DFT results

MgCN2 (space group R-3m) by r2SCANh, of the electrons alone, at long wavelengths => birefringence 0.491, refractive index 1.777
Al13Cu3O26H10 (space group R-3m) by r2SCAN, of the electrons alone, at long wavelengths => birefringence 0.064, refractive index 1.873
W2NdPrN6 (space group P21/m) by r2SCANh, of the electrons alone, at long wavelengths => birefringence 0.144, refractive index 2.498
monoclinic V2MnO6 by PBEsol+U, of the electrons alone, at long wavelengths => birefringence 0.303, refractive index 2.558
Al5Er3O12 (space group Ia-3d) by PBE0, of the electrons alone, at long wavelengths => birefringence 0.000, refractive index 1.812 [experiment: refractive index = 1.857 (garnet, at 589 nm)]
ZnLi2S2 (space group P3m1) by r2SCAN, of the electrons alone, at long wavelengths => birefringence 0.039, refractive index 2.169
Zn2ZrTiN4 (space group Pmc21) by r2SCAN, of the electrons alone, at long wavelengths => birefringence 0.123, refractive index 2.634
TaO(AsO4) (space group C2) by r2SCAN, of the electrons alone, at long wavelengths => birefringence 0.091, refractive index 2.035
NbTiCuO5 (space group P21) by HSE06, of the electrons alone, at long wavelengths => birefringence 0.116, refractive index 2.102
Bi3As5O12 (space group P1) by r2SCAN, of the electrons alone, at long wavelengths => birefringence 0.115, refractive index 2.143
ferroelectric LiNbO3 (space group R3c) by HSE06, of the electrons alone, at long wavelengths => birefringence 0.066, refractive index 2.126 [experiment: size of the birefringence = 0.09 (single crystal, at 589 nm), refractive index = 2.2 (at 1060 nm, 298 K)]
U2PdS4 (space group Fdd2) by PBEsol+U, of the electrons alone, at long wavelengths => birefringence 0.765, refractive index 3.825